We ran r2SCAN on Ba2Ag4Ga3Sn (P-4m2) and found that its calculated band-gap energy is 0.00 eV.
When Hf<sub>3</sub>Cu<sub>2</sub>Zn<sub>7</sub> (R-3m) is calculated with r2SCAN, the average volume per atom is 15.2 Å³ per atom.